GGA-PBEsol gives a free-standing 2D crystal of Pb3ZrS8 (cell parameters taken from ZrSn3S8) a workfunction of 6.5 eV.